According to SevenNet-0 (machine-learned potential), BiPbAsO<sub>5</sub> [P-1, No. 2] has a shear modulus (Hill average) of 17.20 GPa, a Young's modulus (Hill average) of 42.06 GPa, a Poisson's ratio (Hill average) of 0.223, a longitudinal speed of sound in a polycrystal of 2.652 km/s, a transverse speed of sound in a polycrystal of 1.584 km/s and an elastic Debye temperature of 201.8 K.

According to r2SCAN, SnZnCu<sub>2</sub>S<sub>3</sub>Se [Cc, No. 9] ((001)-plane biaxial strain: +1%) has a volume of 21.0 Å³ per atom.

At the PBEsol+DMFT level, Co4CuSe8 [F-43m] shows a largest lasting moment of a d shell in the paramagnet of 0.098 μB, a largest instantaneous moment of a d shell of 1.355 μB and a mass enhancement of the quasiparticles of 1.155.

At the RPA@r2SCAN level, AgCu<sub>2</sub> [I4/mmm, No. 139] shows an energy of formation of 0.07 eV per atom.

According to PBEsol, Co<sub>8</sub>InSiAl<sub>6</sub> [Fmmm, No. 69] (ferromagnetic) has a net moment of 0.08 μB per atom.

At the SevenNet-l3i5 (machine-learned potential) level, Mg2ZrCu [I4/mmm] shows an energy of formation of -0.10 eV per atom.

At the MACE-MPA-0 (machine-learned potential) level, Rb2FeSe2O6 [R-3m] (on the lattice of K2FeSe2O6) shows an elastic constant C44 of 17.23 GPa, a Poisson's ratio (Hill average) of 0.335, a longitudinal speed of sound in a polycrystal of 4.564 km/s, a transverse speed of sound in a polycrystal of 2.272 km/s and an elastic Debye temperature of 299.7 K.

According to SevenNet-0 (machine-learned potential), CaLaFe4Si4 [P4/mmm] (on the lattice of CaLaFe4Ge4) has an elastic constant C44 of 27.44 GPa, a Poisson's ratio (Hill average) of 0.234, a longitudinal speed of sound in a polycrystal of 4.091 km/s, a transverse speed of sound in a polycrystal of 2.409 km/s and an elastic Debye temperature of 305.9 K.